DFT results

Within r2SCAN on HSE06 geometries, a defect pair of N substituting for O and N substituting for O (N_O–N_O) in rock-salt magnesium monoxide (q = +3, S = 1/2, approximately C_2v symmetry) is found to have a total spin-up minus spin-down population of the Mg atoms of 0.10 electrons, a total spin-up minus spin-down population of the N atoms of 0.83 electrons and a total spin-up minus spin-down population of the O atoms of 0.07 electrons.